Computed values

layered hexagonal (held flat) AlN with Ca on 4.17% of the cation sites and Si on 4.17% of the cation sites, stress-free, one quasi-random Al44Ca2Si2N48 cell / LDA (remark: not checked against measurements) / a-axis lattice constant 3.297 Å / cell length c 4.130 Å
rutile TiO2 with 2 Al for Ti and 1 O vacancy in 16 formula units, lowest arrangement found, (110) film clamped to the lattice of IrO2, space group Cm, the ideal rutile cell's axes a ≤ b / PBEsol (remark: not checked against measurements; the rutile cell can't hold a distortion that may lower it; for one orientation of the dopants) / a-axis lattice constant 4.471 Å / lattice parameter b 4.471 Å / unit-cell dimension c 3.155 Å / V/f.u. 31.52 Å3 / maximum deviation of the cell angles from 90° 1.1 degrees
wz-Al0.67Sc0.33N with a cation-site Y concentration of 16.7%, (0001) film, +1% epitaxial strain, one Al24Sc16Y8N48 SQS supercell / LDA (remark: not checked against measurements) / a-axis lattice constant 3.426 Å / cell length c 4.794 Å
polar o-HfO2 with 12.5% of the cations replaced by Gd and 3.12% of the O sites left vacant as compensation, (111) film, +2% epitaxial strain, one Hf28Gd4O62 SQS supercell / LDA (remark: not checked against measurements; the polar phase is strongly distorted) / a-axis lattice constant 5.223 Å / lattice constant b 5.068 Å / cell length c 5.097 Å
rutile TiO2 with 1 Mg for Ti and 1 interstitial Mg in 16 formula units, lowest arrangement found, stress-free, space group Cm, the ideal rutile cell's axes a ≤ b / PBEsol (remark: not checked against measurements; the rutile cell can't hold a distortion that may lower it) / a-axis lattice constant 4.636 Å / lattice parameter b 4.730 Å / unit-cell dimension c 2.933 Å / V/f.u. 32.15 Å3 / maximum deviation of the cell angles from 90° 1.5 degrees
polar o-HfO2 with 6.25% of the cations replaced by Gd and 1.56% of the O sites left vacant as compensation, (001) film, -2% epitaxial strain, one Hf30Gd2O63 SQS supercell / r2SCAN (remark: not checked against measurements) / a-axis lattice constant 5.162 Å / lattice constant b 4.948 Å / cell length c 5.159 Å
rutile modification of TiO2, P42/mnm film in (001) orientation, epitaxial strain η = -3%, ideal rutile axes labeled so that a ≤ b / r²SCAN+rVV10 (remark: not checked against measurements) / a-axis lattice constant 4.446 Å / lattice parameter b 4.446 Å / unit-cell dimension c 3.016 Å / V/f.u. 29.81 Å3
polar o-Hf0.5Zr0.5O2 with 6.25% of the cations replaced by La and 1.56% of the O sites left vacant as compensation, (001) film, -1% epitaxial strain, one Hf15Zr15La2O63 SQS supercell / PBEsol (remark: not checked against measurements) / a-axis lattice constant 5.219 Å / lattice constant b 5.010 Å / cell length c 5.137 Å